Task: estimate the r2SCAN+rVV10 result for the etch step (*Si)2(*SiCl)GeCl + HCl(g) → (*Si)(*SiCl)GeCl2 + *SiH (HCl breaking the Ge-Si back bond; Ge in place of the reacting Si atom) on Si(100)(2×1)-Cl, one Cl atop each dimer atom (in-plane supercell area: 1.18 nm2).
Answer: d_Ge-Cl (new bond, product) 2.17 Å and d_Si-H (new bond, product) 1.49 Å